Calculations on the reaction Si-O + H2 → Si-H + H-O of one molecule with one Si-O bond in densified vitreous SiO₂ (at the TS for cleavage of one typical Si–O bond (length 1.62 Å, Si–O–Si angle 137°, Si center bound to 4 O, departing O to 2 Si)) with r2SCAN+rVV10 (remark: the glass is a bond-switching model) yield an imaginary frequency (rest of the glass fixed) of 930 cm^-1, a r(Si_attacked–O_leaving) of 1.80 Å, a Si(attacked)–H(attacking, from the molecule) distance of 1.62 Å, a distance between the attacking H of the molecule and the transferred H of 1.23 Å and an O(leaving)–H(transferred) distance of 1.08 Å.
With r2SCAN+rVV10, we obtain for the reaction Zn-O + H2 → Zn-H + H-O of one molecule with one Zn-O bond in amorphous InGaZnO4 (at one 2.05 Å bond picked for a low transition state, with the attacked Zn bonded to 4 O, and the leaving O to 2 Ga and 2 Zn at angles of 99°, 113° and 126° to the bond, at the transition state) (remark: a learned potential made the glass; other bonds change too; reducing the cations instead may be far more favourable) an imaginary frequency (rest of the glass fixed) of 688 cm^-1, a r(Zn_attacked–O_leaving) of 2.83 Å, a Zn(attacked)–H(attacking, from the molecule) distance of 1.73 Å, a distance between the attacking H of the molecule and the transferred H of 0.95 Å and an O(leaving)–H(transferred) distance of 1.32 Å.
Calculations on the reaction Si-H + CH3OH → Si-OCH3 + H2 of one molecule with one Si-H bond in hydrogenated amorphous silicon carbide (SiC:H) with 42% H (modelled as Si40C44H60) (at one 1.49 Å bond picked for a low transition state, with the attacked Si bonded to 1 H and 3 C, and the leaving H to 1 Si, at the transition state) with r2SCAN+rVV10 (remark: the glass is a bond-switching model) yield an imaginary frequency (rest of the glass fixed) of 1020 cm^-1, a r(Si_attacked–H_leaving) of 1.81 Å, a Si···O separation of the attacked centre and the guest molecule's O of 1.84 Å, an O–H distance (O from the molecule, H the transferred atom) of 1.10 Å and a distance d between the departing hydrogen and the hydrogen being transferred of 1.19 Å.